{"compound": "monoclinic FrRhF₄", "space_group": "C2/c, no. 15", "method": "r²SCAN", "m*_DOS (electrons) [mₑ]": 5.1, "effective density of states for electrons at room temperature [per cm³]": 2.9e+20, "energy offset of the second conduction band from the first [eV]": 0.98, "mh [mₑ]": 5.2, "hole DOS mass mdh [mₑ]": 9.2, "effective density of states for holes at room temperature [per cm³]": 7e+20}
{"compound": "SrZn2P2", "space_group": "P-3m1", "method": "r²SCAN", "m*_DOS (electrons) [mₑ]": 1.2, "effective density of states for electrons at room temperature [per cm³]": 3.5e+19, "energy offset of the second conduction band from the first [eV]": 1.71, "mh [mₑ]": 0.38, "hole DOS mass mdh [mₑ]": 0.74, "effective density of states for holes at room temperature [per cm³]": 1.6e+19}
{"compound": "monoclinic K₂NaNpBr₆", "space_group": "P2₁/c, no. 14", "method": "r2SCAN+rVV10", "m*_DOS (electrons) [mₑ]": 19, "effective density of states for electrons at room temperature [per cm³]": 2.1e+21, "splitting between the lowest CB and the next like-spin CB [eV]": 0.00, "energy of the opposite-spin conduction band minimum above the CBM [eV]": 0.79, "hole DOS mass mdh [mₑ]": 14, "effective density of states for holes at room temperature [per cm³]": 1.3e+21}
{"compound": "monoclinic PbGaBrCl₂", "space_group": "P2₁/m, no. 11", "method": "r2SCAN+rVV10", "m*_DOS (electrons) [mₑ]": 0.64, "effective density of states for electrons at room temperature [per cm³]": 1.3e+19, "energy offset of the second conduction band from the first [eV]": 0.33, "mh [mₑ]": 2.5, "hole DOS mass mdh [mₑ]": 3.4, "effective density of states for holes at room temperature [per cm³]": 1.6e+20}
{"compound": "tetragonal AlAs", "space_group": "P4₂/mnm, no. 136", "method": "r²SCAN", "m*_DOS (electrons) [mₑ]": 0.49, "effective density of states for electrons at room temperature [per cm³]": 8.7e+18, "energy offset of the second conduction band from the first [eV]": 0.00, "mh [mₑ]": 0.48, "hole DOS mass mdh [mₑ]": 1.4, "effective density of states for holes at room temperature [per cm³]": 4.2e+19}
{"compound": "hexagonal CmHAt₂", "space_group": "P6₃/mmc, no. 194", "method": "r2SCAN+rVV10", "m*_DOS (electrons) [mₑ]": 22, "effective density of states for electrons at room temperature [per cm³]": 2.5e+21, "splitting between the lowest CB and the next like-spin CB [eV]": 0.00, "mh [mₑ]": 1.1, "hole DOS mass mdh [mₑ]": 1.7, "effective density of states for holes at room temperature [per cm³]": 5.4e+19}
{"compound": "KCaPuCl6", "space_group": "P-31c", "method": "r2SCAN+rVV10", "m*_DOS (electrons) [mₑ]": 18, "effective density of states for electrons at room temperature [per cm³]": 1.9e+21, "splitting between the lowest CB and the next like-spin CB [eV]": 0.00, "energy of the opposite-spin conduction band minimum above the CBM [eV]": 1.65, "hole DOS mass mdh [mₑ]": 24, "effective density of states for holes at room temperature [per cm³]": 3e+21}
{"compound": "monoclinic K₂SnS₄", "space_group": "C2/m, no. 12", "method": "r2SCAN+rVV10", "m*_DOS (electrons) [mₑ]": 1.5, "effective density of states for electrons at room temperature [per cm³]": 4.4e+19, "energy offset of the second conduction band from the first [eV]": 0.22, "mh [mₑ]": 0.97, "hole DOS mass mdh [mₑ]": 2.5, "effective density of states for holes at room temperature [per cm³]": 9.9e+19}